Calculated properties

Within RPBE, ScInN2 (P4/mmm, No. 123) is found to have a formation energy from the elements of -0.57 eV/atom.
MnSbO3 (C2/m) was studied in PBE+U, where its formation energy from the elements equals -1.76 eV/atom.